DFT results

compound	system	theory	remark	energy to remove a neutral N atom to infinity without relaxation [eV]
isolated h-BN monolayer	recoil ejection of N from the surface, 4.06 nm² cell at 0 K, topmost N with 3 N-B bonds to the surface, kick at 25° from the outward normal and a random open azimuth	DFT-r2SCAN	not checked against measurements	13.19